{"compound": "monoclinic (P21/c) ZrO2 with Ge on 6.25% of the cation sites", "system": "clamped to the polar phase's (111) plane at -2% biaxial strain, in its own lowest orientation, one quasi-random Zr30Ge2O64 cell", "method": "HSE06 on r²SCAN+rVV10 geometries", "remark": "not checked against measurements; the monoclinic phase is strongly distorted", "highest occupied level relative to that of the polar Pca2_1 film, aligned at the anions [eV]": -0.14, "CBM relative to the polar Pca21 film's CBM, anion-aligned [eV]": 0.03}
{"compound": "antipolar orthorhombic (Pbca) Hf0.5Zr0.5O2 with Si on 6.25% of the cation sites", "system": "clamped to the polar phase's (001) plane at -2% biaxial strain, in its own lowest orientation, one quasi-random Hf15Zr15Si2O64 cell", "method": "HSE06 on r²SCAN+rVV10 geometries", "remark": "not checked against measurements", "highest occupied level relative to that of the polar Pca2_1 film, aligned at the anions [eV]": 0.04, "CBM relative to the polar Pca21 film's CBM, anion-aligned [eV]": -0.20}
{"compound": "tetragonal (P42/nmc) HfO2 with Mg on 3.12% of the cation sites and compensating vacancies on 1.56% of the O sites", "system": "clamped to the polar phase's (111) plane at +2% biaxial strain, in its own lowest orientation, one quasi-random Hf31MgO63 cell", "method": "HSE06 on r²SCAN+rVV10 geometries", "remark": "not checked against measurements; the tetragonal cell is distorted, and is tetragonal only on average", "highest occupied level relative to that of the polar Pca2_1 film, aligned at the anions [eV]": 0.04, "CBM relative to the polar Pca21 film's CBM, anion-aligned [eV]": 0.42}
{"compound": "Ca-doped antipolar orthorhombic Pbca Hf0.5Zr0.5O2 with 3.12% Ca on the cation sites and 1.56% charge-compensating O vacancies on the O sites", "system": "clamped to the polar phase's (001) plane at +3% biaxial strain, in its own lowest orientation, one quasi-random Zr16Hf15CaO63 cell", "method": "HSE06 on r²SCAN+rVV10 geometries", "remark": "not checked against measurements", "highest occupied level relative to that of the polar Pca2_1 film, aligned at the anions [eV]": -0.11, "CBM relative to the polar Pca21 film's CBM, anion-aligned [eV]": 0.35}